Simulation summary

## (100) orthorhombic In3PAsSb surface [Imm2], film 8.9 angstroms in thickness
vdW-DF-cx results
ionization potential: 4.63 eV

## monoclinic CaH4CdO4 [P2/m], atomically thin sheet, 1-layer-thick film
revPBE+D3(BJ) results
electron affinity: 1.08 eV